First-principles data

Crystal; Space group; System; Method; Result; experiment
Nb2CuAl; Pmmm; under -0.5% of biaxial strain in the (001) plane ({100} on the underlying tetragonal axes); PBEsol; "lattice parameter a 2.795 Å; unit-cell edge length b 4.000 Å; lattice parameter c 5.500 Å"; -
MgCo3O4; No. 10; cobalt-site aluminum (site 1 of 2), 1/12 substitution; PBEsol; "lattice parameter a 3.000 Å; unit-cell edge length b 2.908 Å; lattice parameter c 8.248 Å; doped-site bond distance d_avg, averaged over the 6 nearest neighbours 1.926 Å; volume change per atom 0.271 %"; -
Sr3ZrTiRuO9; No. 156; -; PBEsol; "lattice parameter a 5.610 Å; lattice parameter c 6.890 Å"; -
ZnTiAs2S8; No. 5; -; r2SCAN+D3(BJ); "lattice parameter a 10.93 Å; unit-cell edge length b 8.038 Å; lattice parameter c 6.100 Å; calculated density 3.220 g/cm³; mean distance to the closest neighbouring atom 2.197 Å; lattice parameter β (conventional cell) 90.85 degrees"; -
willemite-II trisilicon tetranitride; -; nitrogen-site carbon, 1/16 substitution; PBE; "lattice parameter a 6.515 Å; doped-site bond distance d_avg, averaged over the 3 nearest neighbours 1.831 Å; volume change per atom 1.212 %"; -
GeSi2N4; No. 6; silicon-site cerium (site 3 of 4), 1/8 substitution; PBE; "lattice parameter a 7.911 Å; unit-cell edge length b 3.057 Å; lattice parameter c 8.084 Å; doped-site bond distance d_avg, averaged over the 4 nearest neighbours 2.125 Å; volume change per atom 6.780 %"; -
ordered AlP0.5As0.5; No. 160; -; PBEsol; "lattice parameter a 3.942 Å; lattice parameter c 19.32 Å; calculated density 3.064 g/cm³; mean distance to the closest neighbouring atom 2.393 Å; minimum interatomic distance 2.371 Å"; -
ordered W0.5Mo0.5Se1.5Te0.5; No. 156; selenium-site bromine (site 1 of 3), 1/12 substitution; PBE+D3(BJ); "lattice parameter a 3.327 Å; lattice parameter c 13.01 Å; doped-site bond distance d_avg, averaged over the 3 nearest neighbours 2.633 Å; volume change per atom -0.262 %"; -
ordered Ba0.5Sr0.5TiO3; No. 123; -; PBEsol; "lattice parameter a 5.576 Å; lattice parameter c 3.936 Å; calculated density 5.654 g/cm³; mean distance to the closest neighbouring atom 2.131 Å; average distance d_avg from Sr to the 12 nearest atoms 2.771 Å"; -
SnSi5C6; No. 156; silicon-site boron (site 1 of 5), 1/15 substitution; PBE; "lattice parameter a 3.149 Å; lattice parameter c 15.66 Å; doped-site bond distance d_avg, averaged over the 4 nearest neighbours 1.765 Å; volume change per atom -2.228 %"; -
NaHg2; No. 191; -; PBE; "lattice parameter a 5.173 Å; lattice parameter c 3.339 Å; calculated density 9.101 g/cm³; mean distance to the closest neighbouring atom 3.104 Å; minimum interatomic distance 2.987 Å"; a = 5.029, c = 3.23 Å (modified AlB2 type), density 9.96 g/cm³ (modified AlB2 type, X-ray density from lattice parameters)
TiIrSi2; No. 26; -; PBEsol; "lattice parameter a 3.821 Å; unit-cell edge length b 4.641 Å; lattice parameter c 6.275 Å; calculated density 8.841 g/cm³; mean distance to the closest neighbouring atom 2.392 Å; minimum interatomic distance 2.387 Å"; -
In2Al4NAs5; P3m1; -; PBEsol; "lattice parameter a 3.976 Å; lattice parameter c 19.54 Å"; -
Co2PtNi3Si6; No. 6; -; PBE; "lattice parameter a 5.664 Å; unit-cell edge length b 3.302 Å; lattice parameter c 7.792 Å; lattice parameter β (conventional cell) 95.53 degrees"; -
GaAs; I-4m2; under -3% of biaxial strain in the (001) plane; PBEsol; lattice parameter a 3.883 Å; -
AlGa3Sb4; P-43m; Sn substituting for Al, 1 in 4; PBE; "lattice parameter a 6.268 Å; doped-site bond distance d_avg, averaged over the 4 nearest neighbours 2.857 Å; volume change per atom 2.551 %"; -